DFT results

DD-RSH-CAM gives a Ba dopant on an Al site in luzonite AlAs4Ga3 (an ordered alloy) a nearest-neighbor Ba-As distance (charge state +1) of 2.90 Å, a Δr(Ba) from the lattice site, q = +1 of 1.04 Å, a nearest-neighbor Ba-As distance (charge state 0) of 2.94 Å, a Δr(Ba) from the lattice site, q = 0 of 0.96 Å, a nearest-neighbor Ba-As distance (charge state -1) of 2.98 Å and a Δr(Ba) from the lattice site, q = -1 of 0.80 Å.